{"formula": "Ta₂GaC MAX phase", "case": "sodium incorporated on the tantalum sublattice (NaTa), 1 in 16", "xc": "r2SCAN meta-GGA", "substitution energy [eV]": 2.43}
{"formula": "tetragonal Ca₂Ag₈BiSb", "sg": "P4̄m2, #115", "xc": "r2SCAN+SOC", "density of states within about 0.4 eV of the Fermi level [states/eV per atom]": 0.332}